{"formula": "IrMgO₄", "sg": "Pnc2, orthorhombic", "xc": "DFT (r2SCAN)", "average atomic basin volume of magnesium from Bader analysis [Å³]": 4.6, "average atomic basin volume of iridium from Bader analysis [Å³]": 10.6, "average atomic basin volume of oxygen from Bader analysis [Å³]": 12.2}
{"formula": "B₄BaNi₆", "sg": "P3̄m1, trigonal", "xc": "DFT (r2SCAN)", "ρλ figure of merit along the worst transport axis [×10⁻¹⁶ Ω m²]": 16.3}
{"formula": "CuLa₂PuS₅", "sg": "Cmc2₁, orthorhombic", "xc": "DFT (r2SCAN)", "magnetic polarization J [T]": 0.29, "spin polarization of the density of states at the Fermi level [%]": 90}
{"formula": "Br₆Fr₂InK", "sg": "Fm3̄m, cubic", "xc": "r2SCAN+rVV10", "mean Bader charge on francium atoms [e]": 0.88, "mean Bader charge on potassium atoms [e]": 0.82, "mean Bader charge on indium atoms [e]": 1.56, "mean Bader charge on bromine atoms [e]": -0.69}
{"formula": "CeCl₆RbTl₂", "sg": "P2₁/c, monoclinic", "xc": "r2SCAN+U", "energy above hull (E_hull) [meV/atom]": 31, "ρ [g/cc]": 4.09}
{"formula": "SSeSnSr", "sg": "Pmm2, orthorhombic", "xc": "r2SCAN+rVV10", "calculated smallest valence-to-conduction band separation at the same k-point [eV]": 0.44, "calculated energy gap including spin-orbit interaction [eV]": 0.30}
{"formula": "LaNaO₄Si", "sg": "Pnma, orthorhombic", "xc": "hybrid DFT (HSE06)", "calculated electronic band gap [eV]": 6.1}
{"formula": "CoGeU", "sg": "P6₃/mmc, hexagonal", "xc": "DFT (r2SCAN)", "mean Bader charge on uranium atoms [e]": 1.42, "mean Bader charge on cobalt atoms [e]": -0.48, "mean Bader charge on germanium atoms [e]": -0.94}
{"formula": "Ag₄Ca₂La", "sg": "Immm, orthorhombic", "xc": "DFT (r2SCAN)", "optical absorption per unit volume of a small spherical particle in water between 400 and 700 nm [μm²/μm³]": 42, "optical absorption per unit volume of a small spherical particle in water between 700 and 1350 nm [μm²/μm³]": 4.7}
{"formula": "La3MgBi5", "sg": "P63/mcm", "xc": "r2SCAN+rVV10", "E_f [eV/atom]": -0.9}
{"formula": "IrLaO₆Rh", "sg": "P3̄1c, trigonal", "xc": "DFT (r2SCAN)", "mean Bader charge on lanthanum atoms [e]": 2.29, "mean Bader charge on rhodium atoms [e]": 1.57, "mean Bader charge on iridium atoms [e]": 2.12, "mean Bader charge on oxygen atoms [e]": -1.00}
{"formula": "AsHfSbTi", "sg": "P6₃mc, hexagonal", "xc": "DFT (r2SCAN)", "partial DOS of Hf 5d states at EF per eV and Hf atom": 0.38, "partial DOS of Ti 3d states at EF per eV and Ti atom": 0.76, "partial DOS of Sb 5s states at EF per eV and Sb atom": 0.005, "partial DOS of Sb 5p states at EF per eV and Sb atom": 0.040, "partial DOS of As 4s states at EF per eV and As atom": 0.001, "partial DOS of As 4p states at EF per eV and As atom": 0.024}
{"formula": "O₄Pb₂Pt", "sg": "Pbam, orthorhombic", "xc": "DFT (r2SCAN)", "elastic modulus c11 [GPa]": 48.2, "elastic modulus c12 [GPa]": 65.6, "elastic modulus c13 [GPa]": 39.2, "elastic modulus c22 [GPa]": 107, "elastic modulus c23 [GPa]": 43.8, "elastic modulus c33 [GPa]": 161}
{"formula": "BaIr₂Si₂Sr", "sg": "P4mm, tetragonal", "xc": "r2SCAN+rVV10", "ε″ (interband, 0.5 eV)": 24, "ε″ (interband, 0.75 eV)": 15, "ε″ (interband, 1 eV)": 16, "ε″ (interband, 1.25 eV)": 14, "ε″ (interband, 1.5 eV)": 15, "ε″ (interband, 2 eV)": 9.8}
{"formula": "AcFeO₆Pt", "sg": "P312, trigonal", "xc": "r2SCAN+U", "ΔE to next VB (same spin) [eV]": 0.09}
{"formula": "Ir₂Sn₃", "sg": "P6₃/mmc, hexagonal", "case": "193Ir Mössbauer spectrum", "xc": "DFT (r2SCAN)", "Ir IS vs. Ir metal [mm/s]": -0.09}
{"formula": "CaCo₆P₄", "sg": "P6̄m2, hexagonal", "xc": "DFT (r2SCAN)", "remark": "metallic, and in good metals electrons carry most of the heat", "ratio of bulk modulus to shear modulus": 1.79, "longitudinal acoustic velocity [km s⁻¹]": 7.03, "shear wave velocity [km s⁻¹]": 3.98, "Debye sound velocity vD [km s⁻¹]": 4.42, "θD [K]": 581, "theoretical minimum κL [W/mK]": 1.6}
{"formula": "Fe₂O₉SnSr₃", "sg": "P3̄m1, trigonal", "xc": "r2SCAN+U", "g(EF) [per eV per atom]": 0.096}
{"formula": "CFK₃O₃", "sg": "R3̄c, rhombohedral", "xc": "DFT (r2SCAN)", "elastic modulus c11 [GPa]": 61.1, "elastic modulus c12 [GPa]": 22.8, "elastic modulus c13 [GPa]": 24.8, "elastic modulus c33 [GPa]": 46.8, "elastic modulus c44 [GPa]": 14.5, "elastic modulus c14 [GPa]": 1.9}
{"formula": "PdS₂Sr", "sg": "Cmcm, orthorhombic", "xc": "hybrid DFT (HSE06)", "calculated smallest valence-to-conduction band separation at the same k-point [eV]": 1.57, "calculated energy gap including spin-orbit interaction [eV]": 1.45}
{"formula": "Pt₂RhSn₂Y₃Zn", "sg": "Amm2, orthorhombic", "xc": "DFT (r2SCAN)", "unscreened intraband plasma energy [eV]": 3.65, "lowest of the three principal unscreened plasma energies [eV]": 2.80, "lowest plasmon energy [eV]": 14.72, "solar absorptivity of the opaque material [%]": 48, "visible light transmittance of a 10 nm film [%]": 26, "spectral width of the hyperbolic regime [eV]": 0.00}
{"formula": "C₄FeTm₂", "sg": "Ibam, orthorhombic", "xc": "DFT (r2SCAN)", "shear modulus μ [GPa]": 74.9, "elastic modulus (E) [GPa]": 195, "Poisson's ratio": 0.30, "ρ [g/cc]": 8.55, "B [GPa]": 160, "universal anisotropy index (5G_V/GR + KV/KR − 6)": 1.1}
{"formula": "Fe3Rh4Zn", "sg": "Pmmm", "xc": "DFT (r2SCAN)", "partial DOS of Fe 3d states at EF per eV and Fe atom": 0.48, "partial DOS of Rh 4d states at EF per eV and Rh atom": 0.12, "partial DOS of Zn 3d states at EF per eV and Zn atom": 0.007}
{"formula": "SrFe2I8", "sg": "C2/m", "xc": "r2SCAN+U+rVV10", "ΔE to next VB (same spin) [eV]": 0.02}